First-principles data

Q: What does GGA-PBEsol give for YCu2Sb (P63/mmc, hexagonal)?
A: The formation energy is -0.51 eV per atom.

Task: estimate the HSE result for RuIrCo4 (C2/m, monoclinic) (remark: doubtful: it includes the strain energy of another functional's geometry).
Answer: formation energy 0.24 eV per atom

Task: estimate the GGA-PBEsol result for MnZr3O (Cmcm).
Answer: formation energy -1.21 eV per atom

Q: What does AM05 give for Sn3SiO8 (I-42m, tetragonal) (lattice parameters set to Zr3SiO8 values)?
A: The electron effective mass is 0.17 electron masses.